Computed values

| Formula | Symmetry | System | Method | Remark | Result |
|---|---|---|---|---|---|
| Mg3TiRh4 | R-3m | (11-20) surface, 6.5 Å film | r2SCAN+D3(BJ) | - | DOS within ~0.2 eV of E_F 0.488 states/eV per atom |
| rutile WO2 | P42/mnm | (101) surface, 4.7 Å film | r2SCAN meta-GGA | - | DOS within ~0.2 eV of E_F 0.182 states/eV per atom |
| hexagonal ordered ZrSb0.5P0.5(11-20) surface | P63/mmc, #194 | 7.6 Å thick film | DFT (PBEsol) | - | DOS within ~0.2 eV of E_F 0.584 states/eV per atom |
| tetragonal Hf3Te2 | I4/mmm, #139 | - | rVV10 | - | DOS within ~0.2 eV of E_F 0.564 states/eV per atom |
| trigonal MgCuS2(11-20) surface | P3m1, #156 | 7.6 Å thick film | DFT (PBEsol) | - | DOS within ~0.2 eV of E_F 0.534 states/eV per atom |
| Tl2RuCl2Br4 | C2/m | (110) surface, 5.7 Å film | DFT (PBEsol) | - | DOS within ~0.2 eV of E_F 0.642 states/eV per atom; near-E_F spin polarization -90.51 %; largest on-site spin moment 1.197 Bohr magnetons |
| monoclinic Pd2AuCu2 | C2/m, #12 | - | TASK | - | DOS within ~0.2 eV of E_F 0.294 states/eV per atom |
| Rh8Pt | - | (110) film, about 11 Å thick ({100} on the underlying cubic axes), with Au for the outermost Rh | LDA (VWN) | - | DOS within ~0.2 eV of E_F 1.190 states/eV per atom |
| tetragonal Pt2Ni3Al5(101) surface | P4/mmm, #123 | 8.7 Å thick film | BEEF-vdW | - | DOS within ~0.2 eV of E_F 0.448 states/eV per atom |
| rhombohedral Pd2AgCuIn | R3m, #160 | - | DFT (PBEsol) | - | DOS within ~0.2 eV of E_F 0.458 states/eV per atom |
| tetragonal V8Pt | I4/mmm, #139 | - | DFT (PBEsol) | - | DOS within ~0.2 eV of E_F 0.996 states/eV per atom; isotropic shear modulus μ (Hill approximation) 70.66 GPa; E_VRH 191.1 GPa; C11 342.7 GPa; C12 152.1 GPa; C13 164.0 GPa |
| IrRhCoAl3 | P4mm | (110) surface, 4.2 Å film | DFT-LDA | doubtful | DOS within ~0.2 eV of E_F 1.049 states/eV per atom |
| cubic Co2AlSi(110) surface | Fm-3m, #225 | 7.9 Å thick film | WC | - | DOS within ~0.2 eV of E_F 0.529 states/eV per atom; largest on-site spin moment 0.000 Bohr magnetons |
| ZrIr4Sn6 | I-42m | (001) surface, 14.4 Å film | DFT (PBEsol) | - | DOS within ~0.2 eV of E_F 0.481 states/eV per atom |
| tetragonal ScNi2Zn(110) surface | P4/mmm, #123 | 4.4 Å thick film | HSE06 hybrid DFT | doubtful | DOS within ~0.2 eV of E_F 0.423 states/eV per atom |
| orthorhombic MoNi2(001) surface | Cmcm, #63 | 6.2 Å thick film | WC | - | DOS within ~0.2 eV of E_F 0.849 states/eV per atom |
| tetragonal TiRh4Al5 | P4/mmm, #123 | - | r2SCAN+SOC | - | DOS within ~0.2 eV of E_F 0.317 states/eV per atom |
| monoclinic Pd5Au(010) surface | C2/m, #12 | 16.6 Å thick film | HSE06 hybrid DFT | doubtful | DOS within ~0.2 eV of E_F 1.263 states/eV per atom |
| rhombohedral Ta2NbWC3(11-20) surface | R3m, #160 | 7.7 Å thick film | DFT (PBEsol) | - | DOS within ~0.2 eV of E_F 0.667 states/eV per atom |
| cubic CaWF6(001) surface | Fm-3m, #225 | 12.6 Å thick film | TM | - | DOS within ~0.2 eV of E_F 1.767 states/eV per atom |
| ScHfAg | - | (001) film, t_film ≈ 12 Å, surface ∥ parent {001}_tet, Li replacing the outermost Sc | DFT (PBEsol) | - | DOS within ~0.2 eV of E_F 0.978 states/eV per atom |
| CaMg5Sn6 | - | (010) film, t_film ≈ 14 Å, surface ∥ parent {110}_tet, Ag replacing the outermost Mg | DFT (PBEsol) | doubtful | DOS within ~0.2 eV of E_F 0.428 states/eV per atom |
| Ti2WB2 | - | (100) film, ca. 9 Å thick, in the ordered crystal's own setting, outermost Ti sites occupied by Hf | r2SCAN meta-GGA | - | DOS within ~0.2 eV of E_F 0.517 states/eV per atom |
| Zr4PtCu | - | (100) film, about 10 Å thick, with Nb for the outermost Zr | HSE06 hybrid DFT | - | DOS within ~0.2 eV of E_F 0.727 states/eV per atom |
| tetragonal Ta2Nb(100) surface | I4/mmm, #139 | 11.5 Å thick film | HSE06 hybrid DFT | - | DOS within ~0.2 eV of E_F 0.816 states/eV per atom |
| tetragonal HfCu2(110) surface | I4/mmm, #139 | 4.6 Å thick film | r2SCAN meta-GGA | - | DOS within ~0.2 eV of E_F 0.405 states/eV per atom |
| monoclinic Zr2TiSe3Te3 | Cm, #8 | - | HSE06+D3(BJ) | - | DOS within ~0.2 eV of E_F 0.096 states/eV per atom |
| rhombohedral Ba2PtCu(11-20) surface | R3m, #160 | 6.7 Å thick film | DFT (PBEsol) | - | DOS within ~0.2 eV of E_F 0.658 states/eV per atom |
| tetragonal ordered ScAs0.5Sb0.5(110) surface | P4/mmm, #123 | 11.2 Å thick film | r2SCAN meta-GGA | - | DOS within ~0.2 eV of E_F 0.055 states/eV per atom |
| cubic IrPtSi(110) surface | F-43m, #216 | 11.9 Å thick film | HSE06 hybrid DFT | - | DOS within ~0.2 eV of E_F 0.313 states/eV per atom |
| TaNb4 | I4/m | (001) surface, 8.2 Å film | DFT (PBEsol) | - | DOS within ~0.2 eV of E_F 0.983 states/eV per atom |
| tetragonal URh2Ge2(100) surface | P4/nmm, #129 | 4.1 Å thick film | mBEEF | not the ground state | DOS within ~0.2 eV of E_F 0.784 states/eV per atom; near-E_F spin polarization 46.50 %; largest on-site spin moment 2.154 Bohr magnetons |